Calculated properties

Calculations on zincblende CuBr (on the r2SCAN structure) with r2SCAN with independent particles and G0W0's gap, at long wavelengths yield an optical index n of 2.08 and a Δn of 0.000. As measured, it has a refractive index of 2.12 (printed as n_e).

With r2SCAN with HSE06 band edges, we obtain for a F substitutional on O (F(O)) in monoclinic AlNbO4 in C2/m (site 4i at 0.14 0 0.03, in the growth that favours it most) a defect formation energy E^f for a mid-gap Fermi level of -0.85 eV.